Formula & System & Functional & Greatest force pulling the SiF3 back [eV/Å] & Rise of the SiF3 at the greatest force [Å] & Angle of its flight from the normal (as the SiF3 comes clear) [degrees] & Kinetic energy of its lateral motion (as the SiF3 comes clear) [eV] & Kinetic energy of its rotation and vibration (as the SiF3 comes clear) [eV] & Kinetic energy of the slab (as the SiF3 comes clear) [eV] \\
\hline
H-passivated Si(111) (initially one H per top-layer Si) with HF added at a coverage of 3.5 nm⁻² & recoil ejection of SiF3 from the surface, single trajectory, recoil energy 4.498 eV, whole SiF$_{3}$ group kicked along the outward surface normal, 1 Si–Si bond to the surface, group's Si atom 0.93 Å below the topmost atom, 1.15 nm² cell, 0 K & r2SCAN molecular dynamics & 2.30 & 0.63 & 4 & 0.00 & 0.03 & 0.68 \\